r2SCAN meta-GGA gives cubic KBaP (space group #216) (biaxial ε_∥ = +2.4%, (110) plane) a calculated E_g of 1.37 eV. SCAN predicts that orthorhombic Zr₃MoRu₂Si₃ (space group #38) (remark: doubtful: the average over energy may be far from the value at the Fermi level itself, and can even change the other way) has a N(E) within ~0.2 eV of E_F of 0.318 states/eV per atom. PET-OMat-S (machine-learned potential) predicts that orthorhombic Ti₃PtB₄ (space group #47) has an average volume per atom of 10.3 A^3/atom. PET-OMat-S (machine-learned potential) predicts that monoclinic HgPb₂SnS₄ (space group #12) (remark: without LO-TO splitting) has an ω_max(Γ) of 223 1/cm. HSE06 hybrid DFT predicts that monoclinic V₂Nb₂O₇ (space group #12) (at the lattice parameters of V₂Ti₂O₇) has a calculated E_g of 0.00 eV. r2SCAN meta-GGA predicts that rhombohedral NiCu₂Sn₄ (space group #166) (at the lattice parameters of AuCu₂Sn₄) has an average nearest-neighbor distance ⟨d_NN⟩ of 2.644 Å and a ⟨d⟩ from the Ni site to its 8 NNs of 2.686 Å. DFT-LDA gives orthorhombic W₂Mo₂CrC₅ (space group #38) (remark: doubtful: it includes the strain energy of another functional's geometry) an E_form of -0.16 eV/atom. LDA (VWN) predicts that trigonal FeCoSe (space group #164) has a N(E) within ~0.2 eV of E_F of 0.970 states/eV per atom, a spin polarization near the Fermi level of -20.01 % and a largest on-site spin moment of 2.442 μB.